Within r2SCAN+rVV10, Cl-adsorbed Pd(111) (θ = 1.3 Cl/nm², initially adsorbate-free surface) (periodic surface cell, 0.79 nm² in area) (remark: its electronic state is in doubt; r2SCAN+rVV10's magnetism here may be an artefact; this method missed its lab check on level shifts) is found to have a work function Φ of 5.38 eV and a work function change upon surface modification of 0.12 eV.
An In atom (bonded to 6 O; 3.64 Å from the defect) at interstitial H (charge +1; as a hydroxyl; nearest metals In at 2.6 Å, Ga at 2.6 Å, In at 2.7 Å, In at 3.1 Å and In at 3.2 Å) in amorphous In-Ga-Zn oxide (In:Ga:Zn = 2:1:3) was studied in r2SCAN (remark: such values missed their lab check, which had only other elements; a learned potential made the glass; includes a lasting rearrangement of the glass), where its ¹¹⁵In quadrupolar coupling constant C_Q equals 222 MHz and its quadrupolar asymmetry parameter ηQ equals 0.36.
the reaction RuCl2(CO)3* → RuCl2(CO)2* + CO* on Ru/Si-terminated CsCl-type RuSi(110) precovered with 5.1 Cl per nm² (slab area 0.97 × 10⁻¹⁴ cm² per cell) was studied in harmonic transition-state theory on rev-vdW-DF2 (remark: this method missed its lab check on clean surfaces' barriers; the saddle has no imaginary mode on a rigid slab; the layer rearranges into a higher form than its reference, and a lower one may exist; may be too fast, as any rise to the separated fragments isn't counted), where its log10(reaction probability per collision from the gas) at 300 °C, site blocking by the layer ignored equals 0.0.
Within HSE06, a Ni atom occupying an Al lattice site in α-Al2O3 (charge -2, spin 1/2, about C1 symmetry, nucleus: O with 3 Al at 1.79 to 1.90 Å and 1 Ni at 2.24 Å, 2.24 Å from the atom with the most spin) is found to have a ¹⁷O hyperfine coupling (Axx + Ayy + Azz)/3 of -25.7 MHz, an axial component of the ¹⁷O hyperfine tensor, (A∥ − A_iso)/2 of -4.20 MHz, a CQ(¹⁷O) of 2.49 MHz, an electric field gradient asymmetry parameter of 0.75, a Voronoi atomic spin population ρ of 0.022 electrons and a s-projected spin magnetization within the atom's PAW sphere of 0.003 electrons.
Within TASK on r2SCAN geometries, bulk BAs (F-43m) in which Be substitutes for 3.12% of the B (N_Be = 1.1×10²¹ cm⁻³) (regularly spaced neutral dopants, constrained to the pristine r2SCAN cell, no SO coupling) (remark: not checked against measurements) is found to have a hole–dopant scattering potential (rms matrix element × cell volume) for states 0.66 Å⁻¹ apart and 0.48 eV from the band edge of 57 eV Å³.
zinc blende AlN doped with 4.17% Nd on the cation sites (relaxed lattice parameters and positions (zero stress), one Al46Nd2N48 SQS, no configurational averaging) was studied in r2SCAN (remark: the same calculation in HSE06 missed its lab check; 4f levels left out), where its theoretical band-gap energy (counting any defect levels) equals 3.55 eV.
A Re atom occupying a Ga lattice site in CuAu-I Ga0.5Al0.5As (alloy with ordered site occupancies) was studied in HSE06 (remark: spin-orbit coupling matters here, and is left out; less sure for a partly filled d or f shell; a charge may not be stable), where its ε(2+/+) − Ev equals 0.04 eV, its Ec − ε(2+/+) equals 1.81 eV, its ε(0/-) − Ev equals 1.76 eV and its Ec − ε(0/-) equals 0.09 eV.
the gas-phase ligand exchange Co(tmeda)Cl2 + Al(C2H5)3 → Co(tmeda)(C2H5)Cl + Al(C2H5)2Cl (tmeda: tetramethylethylenediamine) was studied in ωB97X-D3(BJ), where its reaction entropy change ΔS at 298 K and a pressure of 1 bar equals 5.5 J/(mol K) and its ΔZPE_rxn equals -0.7 kJ/mol.
In on Ge's site next to N on Ge's site in diamond-cubic Ge [Fd-3m] (at the measured lattice, charge 0, C3v symmetry, local vibrational mode: the 2nd highest of 2) was studied in PBEsol, where its harmonic vibrational frequency (64-site supercell, single k-point) equals 407 cm-1.
Within harmonic transition-state theory on RPBE//rev-vdW-DF2, H elimination from adsorbed cyclo[CH2CH2CH2CH2CH2] to cyclo[CH2CH2CH2CH2CH]* and H* on the tetragonal MoSi2(110) surface terminated by both Mo and Si (remark: the reactant is unbound in this method, so this means little) is found to have a base-10 logarithm of the forward reaction rate constant in s⁻¹ at 200 °C of -0.2, a base-10 logarithm of the forward reaction rate constant in s⁻¹ at 300 °C of 2.0 and a base-10 logarithm of the forward reaction rate constant in s⁻¹ at 400 °C of 3.5.
An O atom (bonded to 3 In and 1 Zn at 2.08 to 2.27 Å) in amorphous oxide with a metal composition of In:Ga:Zn = 4:1:1 (quenched, defect-free, sample ID 5) was studied in r2SCAN (remark: such values missed their lab check; a learned potential made the glass), where its ¹⁷O C_Q equals -2.19 MHz and its quadrupolar asymmetry parameter ηQ equals 0.38.
a freestanding (110)-oriented film of rocksalt GaN (Fm-3m, 10 cation layers thick) ((2×2) cell, 5 H2O(ads)/50 Å² on each side) was studied in one-shot HSE06 on r2SCAN+rVV10 orbitals and geometries (remark: the same calculation in r2SCAN+rVV10 missed its lab check), where its specific surface energy (mean of both faces, relative to the crystal and free H2O at 0 K) equals -2.23 J m⁻².
Within r2SCAN, cleavage on the (10-10) plane of BeO [P6_3mc] (hexagonal wurtzite, split between atomic layers originally 1.56 Å apart, Be and O in both surface layers) is found to have a traction at a rigid opening displacement of 0.15 Å of 28.4 GPa, a traction at a rigid opening displacement of 0.3 Å of 39.4 GPa, a traction at a rigid opening displacement of 0.4 Å of 40.9 GPa, a traction at a rigid opening displacement of 0.45 Å of 40.7 GPa, a traction at a rigid opening displacement of 0.6 Å of 37.7 GPa and a traction at a rigid opening displacement of 0.8 Å of 31.0 GPa.
Within r2SCAN, an In atom (bonded to 5 O; 3.98 Å from the defect) at an O vacancy (charge +2; the missing O was bonded to 1 In and 2 Ga; nearest metals Ga at 2.0 Å, In at 2.0 Å, Ga at 3.0 Å, Ga at 3.1 Å and Ga at 3.5 Å) in amorphous oxide with a metal composition of In:Ga:Zn = 2:3:1 (remark: not checked against measurements; a learned potential made the glass; without the cell's charged background, about 0.2 eV higher per unit of positive charge; with the core hole its sign may differ) is found to have an initial-state In 1s core-level binding energy shift relative to the In average in the defect-free film of 0.23 eV and an initial-state ΔBE(In 1s) vs. the same atom without the defect of 0.27 eV.
A C atom (in C7H9; bonded to 2 H and 2 C) of the adsorbed product of the step Ru(EtCp)2 → Ru(EtCp)* + EtCp* on Ir(111) with a quarter monolayer of O adsorbed at fcc hollows in a (2×2) pattern (adsorbate coverage of 0.98 per nm²) was studied in r2SCAN ΔSCF on r2SCAN+rVV10 geometries (remark: its lab check passed, but had no case like this; the product may have lower forms), where its C 1s binding energy (referenced to the Fermi level, calibrated to one measured line) equals 284.63 eV.
Within r2SCAN with HSE06 band edges, a Ta atom occupying a La lattice site in rhombohedral LaAlO3 (remark: spin-orbit coupling matters here, and is left out; less sure for a partly filled d or f shell; r2SCAN misplaces the host's 4f levels; the host's gap may be too narrow) is found to have an ε(2+/+) − Ev of 3.44 eV, an Ec − ε(2+/+) of 1.88 eV, an ε(+/0) − Ev of 4.10 eV, an Ec − ε(+/0) of 1.22 eV, an ε(0/-) − Ev of 5.09 eV and an Ec − ε(0/-) of 0.22 eV.
Hf(CH3)* → Hf* + CH3* (HfSi(210), b < c < a, Si-terminated) was studied in harmonic transition-state theory on RPBE//rev-vdW-DF2, where its base-10 logarithm of the forward reaction rate constant in s⁻¹ at 200 °C equals -2.1, its base-10 logarithm of the forward reaction rate constant in s⁻¹ at 300 °C equals 0.5, its base-10 logarithm of the forward reaction rate constant in s⁻¹ at 400 °C equals 2.4 and its base-10 logarithm of the per-site reverse rate constant in s⁻¹ at 300 °C and unit coverages equals 11.5.
the aqueous conversion of [TeO(C3H3O4)2(OH)3]⁻ (octahedral, singlet, ligand bound by 2 carboxyl O, protonated at carboxyl O ×2) to [TeO(C3H2O4)(C3H3O4)(OH)2]⁻ (octahedral, singlet, ligand bound by 3 carboxyl O, protonated at carboxyl O) (balanced by liquid water; ligand, in any protonation state: malonate) was studied in r2SCAN-D4/SMD//B3LYP-D4 with no outer waters (remark: not checked against measurements), where its Gibbs energy change under standard-state conditions at 25 °C equals 0.4 kJ/mol.
Within r2SCAN+rVV10//rev-vdW-DF2, the elementary step MoO2I2* → MoO2I* + I* on Al-covered Mo(321) with 5.4 preadsorbed Al atoms per nm² (slab area 1.11 × 10⁻¹⁴ cm² per cell) (remark: the same calculation in rev-vdW-DF2 missed its lab check on clean surfaces' barriers; it may split as it lands) is found to have an Ea from the adsorbed reactant of 0.25 eV.
The etch step *In + *OH + HCl(g) + H2O(g) → *In-Cl + H2O(g) + H2O(g) (HCl turning OH into H2O, with H2O as the proton's relay) on cubic bixbyite In2O3(111) with a hydroxylated surface of 3.4 bridging OH/nm² (simulation box with 1.78 nm² in-plane area) was studied in HSE06-D3(BJ)//r2SCAN+rVV10 (remark: not checked against measurements; includes a rearrangement after desorption), where its energy required to desorb both gaseous products equals 1.49 eV.
Within LDA on r2SCAN+rVV10 geometries, a shorted capacitor of tetragonal (P4mm) PbZr0.5Ti0.5O3 (001) between O-ended IrO2(101) electrodes (11 cation planes thick, ending in (Zr,Ti)O2, ordered alloy, rutile IrO2 strained to fit the film, abrupt single-domain model) (remark: not checked against measurements; the electrode is strained by up to 5.9%; an electrode reconstructed) is found to have an internal electric field along the film normal (positive along the polarization) of -5.0 MV/cm.
Within HSE06 on r2SCAN geometries, a Ga atom (bonded to 4 O at 1.80 to 1.93 Å) in amorphous In-Ga-O with In:Ga = 1:5 (quenched, defect-free, sample ID 8) (remark: such values missed their lab check; a learned potential made the glass) is found to have a nuclear quadrupole coupling constant C_Q of ⁷¹Ga of -28.1 MHz.
Within HSE06, the C interstitial near the SiO2/4H-SiC(1-100) interface (a-SiO2, distance to interface 2 = 5.1 Å, q = +2: bonds to 1 O + 1 Si, q = -2: bonds to 1 O + 2 Si) (remark: one site in one model; its depth differs with its charge; this method missed its lab check) is found to have an isotropic C-13 hyperfine coupling of the atom with the largest spin density, charge state -1 of 64.5 MHz.
A Cl atom (in AlCl2; bonded to Al, and to Ga of the surface) of reacted AlCl3 (split into AlCl2 (on Ga and O) and Cl (on Ga)) on adsorbate-free β-Ga2O3(010) (adsorbate coverage of 0.73 per nm²) was studied in r2SCAN ΔSCF on r2SCAN+rVV10 geometries (remark: not checked against measurements; the surface is metastable, as it has a lower form; other products may be lower), where its Cl 2p3/2 binding energy shift relative to Cl bonded to Al in gas-phase AlCl3 equals -0.46 eV, its initial-state component of the Cl 2p3/2 binding energy shift with respect to Cl bound to Al in gaseous AlCl3 equals 1.04 eV and its final-state component ΔE_final of the Cl 2p3/2 shift from Cl bonded to Al in AlCl3 gas equals -1.50 eV.
Within B3LYP-D4/C-PCM, the first transition state in the aqueous cleavage of the Ge-Si bond of Ge(SiH3)(OH)F-SiH3 (a cluster model of SiGe) by OH⁻ (3 further explicit waters, etchant at 1 mol/L, associative path; at this point: Ge-O forms and H transfer) is found to have a Ge–Si distance to the leaving group of 2.397 Å, a magnitude of the imaginary frequency ν‡ of 636 cm-1, a d(Ge–O) of the forming bond of 2.314 Å and an angle between the incoming and leaving groups at the reaction center of 86 °.
Within r2SCAN molecular dynamics, a recoiling P atom in InP [F-43m] (bonded to 4 In, 144-atom cell at 0 K, kicked along [0.17 -1 0.01], 48° from pointing at a bonded neighbour, on a line that passes 1.7 Å from the In atom 4.6 Å ahead, one trajectory after a recoil of 15.7 eV) is found to have a PKA kinetic energy at t = 38.35 fs of 6.10 eV, a PKA kinetic energy at t = 59 fs of 3.87 eV, a PKA kinetic energy at t = 86.68 fs of 2.68 eV, a PKA kinetic energy at t = 129.85 fs of 0.92 eV, a PKA kinetic energy at t = 193.33 fs of 0.33 eV and a PKA kinetic energy at t = 291.57 fs of 0.12 eV.
W substituting for Al at the coincidence interface of Al-terminated θ-CuAl2(001) with Ti(0001) (1.08 nm² of interface per solute atom, supercell with 3:15 surface cells, rotation angle 15°, in-plane strains in Ti of 0.1% and -3.6%) was studied in RPBE (remark: not checked against measurements; an idealized interface, with no sites tried inside the Ti; the partner has distorted; the interface was relaxed in a higher electronic state), where its minimum segregation energy over all sites, relative to a substitutional site in bulk CuAl2 (negative if bound) equals -0.85 eV.
Within r2SCAN-D4/SMD//B3LYP-D4, the aqueous cleavage of the Si-O bond of Si(OH)2-O in the ring Si(OH)2O(SiH2O) (a cluster model of strained SiO2) by H3PO4 (3 further explicit waters, etchant at 1 mol/L, associative path) (remark: this method missed its lab check) is found to have a ΔG‡(25 °C, largest rise from reactants or any earlier minimum) of 17.2 kJ/mol and a log10 of the reaction rate per bond in 1/s from the Eyring equation at 25 °C with 1 M etchant of 9.8.
Within r2SCAN on r2SCAN+rVV10 geometries, a C atom (in C5H14NOSn; bonded to H, 2 C and Sn) of the adsorbed product of the step O-Sn(iPr)(NMe2)2* + H2O → O-Sn(iPr)(NMe2)(OH)* + HNMe2 (earlier: Sn(iPr)(NMe2)3 binds at O-H and loses NMe2 as HNMe2) on OH-terminated amorphous InGaZnO4 (6.9 OH nm⁻²) (adsorbate coverage of 0.86 per nm²) (remark: one small patch, and a learned potential made the glass; the surface is metastable, as it has a lower form; the product may have lower forms) is found to have a Bader charge on C in the ground state of -0.27 e, a Q_Bader of C (final state, incl. core-hole charge) of -1.14 e and an increase in the adsorbate's Bader electron population with the core hole (an overestimate of the charge transfer) of 0.22.
A Ti atom occupying a Hf lattice site next to a Hf vacancy defect in hafnon (HfSiO4) (charge -1, spin 1/2, about C1 symmetry, nucleus: Si with 4 O at 1.63 Å, 3.41 Å from the atom with the most spin) was studied in r2SCAN on HSE06 geometries (remark: this charge is never the stable one; the isotropic part lacks core polarization), where its A_iso(²⁹Si) equals 1.77 MHz and its ²⁹Si anisotropic HFCC A_aniso (A∥ = A_iso + 2A_aniso) equals -0.36 MHz.
gaseous Co(NH2)(cod) (name: amido(1,5-cyclooctadiene)cobalt) was studied in ωB97M-V//ωB97X-D3(BJ) (remark: not checked against measurements; spin-contaminated), where its adiabatic electron affinity EA_ad equals 0.39 eV and its anion VDE equals 0.62 eV.
the product complex of the gas-phase abstraction Pt(CH3)2(cod) + F → Pt(cyclo[CH2CH2CHCHCH2CHCHCH])(CH3)2 + HF (doublet; cod: 1,5-cyclooctadiene) was studied in ωB97X-D3(BJ), where its C–H distance (bond broken in the reaction) equals 2.94 Å, its MBO(C–H) for the bond broken during the reaction equals 0.00, its separation of the fluorine and hydrogen atoms between which the reaction forms a bond equals 0.95 Å and its F-H Mayer bond order (bond formed by the reaction) equals 0.85.